compound & space group & case & theory & result \\
\hline
BaCrNiAs2 & I-4m2 & +2.4% biaxial strain in the (100) plane & PBEsol & lowest Γ-point phonon frequency excluding acoustic modes (imaginary reported as negative) 79.43 cm^-1 \\
ordered Sc$_{0.5}$Al$_{0.5}$N & R3m & +2% uniaxial strain along [0001] & PBEsol & mean atomic volume 12.5 Å³/atom \\